Computed values

r²SCAN predicts that rhombohedral FeCu2Al4 (space group R-3m, no. 166) has a volume of 13.8 A^3/atom.
r²SCAN predicts that Ir3Te2Se4 (space group C2/m) has a principal EFG component V_zz at the Te site of 24.4 ×10²¹ V/m² and an electric field gradient asymmetry η at the tellurium nucleus of 0.22.